InGaZnO4 in P2/m, Mg on Zn's site next to Zn on Ga's site, Ga and Zn ordered in rows, charge 0, spin 1/2, about C1 symmetry, nucleus: Zn with 4 O at 1.94 to 1.99 Å, part of the defect, 2.54 Å from the atom with the most spin by r²SCAN on HSE06 geometries (remark: the isotropic part lacks core polarization) → isotropic ⁶⁷Zn hyperfine coupling a -19.3 MHz, axial ⁶⁷Zn hyperfine coupling b (A∥ = a + 2b) 3.86 MHz
zincite (zinc oxide), interstitial oxygen, charge +1, spin 1/2, about C1 symmetry, nucleus: Zn with 4 O at 1.92 to 2.10 Å, 2.1 Å from the atom with the most spin by HSE06 hybrid DFT (remark: the isotropic part lacks core polarization) → isotropic ⁶⁷Zn hyperfine coupling a -10.6 MHz, axial ⁶⁷Zn hyperfine coupling b (A∥ = a + 2b) 2.69 MHz